Calculated properties

MACE-MPA-0 (machine-learned potential) gives Cu2MnPbS4 (I-42m) a bulk modulus of 56 GPa. MACE-MPA-0 (machine-learned potential) predicts that CdHgSSe (No. 25) has a bulk modulus of 43 GPa. PET-OMAD-S (machine-learned potential) predicts that HfSn$_{5}$N$_{8}$ (No. 216) has a bulk modulus of 184 GPa. PBEsol gives Si$_{3}$N$_{2}$P$_{2}$ (No. 11) a bulk modulus of 88 GPa. PBE predicts that ordered Mg$_{0.25}$Cd$_{0.75}$ (No. 187) has a bulk modulus of 42 GPa. Experiment gives Mg0.25Cd0.75 (P63/mmc) a bulk modulus of 40.1 GPa (Voigt average from measured stiffnesses). LDA gives fluorite HfO$_{2}$ a bulk modulus of 290 GPa. In the lab, HfO2 (PbCl2 type, Pnma) shows a bulk modulus of 340 GPa. MACE-MPA-0 (machine-learned potential) predicts that NbMo$_{2}$GeSi$_{5}$ (No. 8) has a bulk modulus of 209 GPa. PBEsol predicts that Rh2P (Fm-3m) has a bulk modulus of 255 GPa. SevenNet-l3i5 (machine-learned potential) predicts that GaCoO$_{3}$ (No. 221) has a bulk modulus of 198 GPa. MACE-MPA-0 (machine-learned potential) gives Nb4WC2N3 (P-6m2) a bulk modulus of 392 GPa. PBE gives TiNbMo2 (Fm-3m) a bulk modulus of 193 GPa. PET-OMat-S (machine-learned potential) predicts that GeSi$_{13}$ (No. 160) has a bulk modulus of 85 GPa. PBE+D3 predicts that In$_{3}$As$_{2}$P (No. 156) has a bulk modulus of 55 GPa. PBE predicts that SnSiGe2 (P-4m2) has a bulk modulus of 56 GPa. PBEsol+D3(BJ) gives Na2HCl (R-3m) a bulk modulus of 27 GPa. PET-OMat-S (machine-learned potential) predicts that KCrP$_{2}$O$_{7}$ (No. 5) has a bulk modulus of 40 GPa. PBEsol predicts that CdBeSSe (No. 156) has a bulk modulus of 63 GPa. r2SCAN predicts that B2 RuAl (Pm-3m) has a bulk modulus of 224 GPa. In experiments on RuAl (Pm-3m), the bulk modulus is 208 GPa. LDA predicts that 4H-SnS$_{2}$ has a bulk modulus of 44 GPa. Experiment gives SnS2 (P-3m1) a bulk modulus of 27.9 GPa. PBE gives WRe3 (P4/mmm) a bulk modulus of 351 GPa. PBEsol predicts that CoZnAl (No. 216) has a bulk modulus of 121 GPa. PET-OMAD-S (machine-learned potential) gives HfZr$_{4}$CN$_{4}$ (No. 44) a bulk modulus of 234 GPa. PBE gives β-Sn3N4 (P63/m) a bulk modulus of 106 GPa. Experimentally, Sn3N4 (γ, spinel, Fd-3m) has a bulk modulus of 149 GPa (equation of state). PET-MAD-S 1.6 (machine-learned potential) predicts that Cu$_{2}$CdSiSe$_{4}$ (No. 82) has a bulk modulus of 63 GPa.